Computed values

rutile stannic oxide (P42/mnm), point defect Na_i by DFT (r2SCAN) => Bader charge of the Na atom in charge state +1 0.83 e
4H-carborundum (P63mc), point defect Na_Si, Wyckoff 2a site, 4-fold coordinated by C, mean neighbour distance 1.88 Å by DFT (r2SCAN) => Bader charge of the Na atom in charge state 0 0.78 e, Bader charge of the Na atom in charge state -1 0.78 e, Bader charge of the Na atom in charge state -2 0.78 e, Bader charge of the Na atom in charge state -3 0.78 e
aluminium nitride (AlN), point defect Na_Al by DFT (r2SCAN) => Bader charge of the Na atom in charge state -2 0.81 e
ordered In0.75Al0.25As (P-43m), point defect Na_i, ordered alloy by r2SCAN+rVV10 => Bader charge of the Na atom in charge state +1 0.80 e